Simulation summary

When the Ca_Y-Si_Y associate in cubic Y₂O₃ (charge -1, spin 1/2, on the Y site with 6 O at a mean 2.28 Å and the Y site with 6 O at a mean 2.28 Å, about C1 symmetry, nucleus: O with 4 Y at 2.22 to 2.37 Å, 2.37 Å from the atom with the most spin) is calculated with r2SCAN on HSE06 geometries (remark: this charge is never the stable one), the quadrupole coupling eQVzz/h of ¹⁷O is -0.98 MHz and the net spin on the atom (in its Voronoi cell) is 0.059 electrons.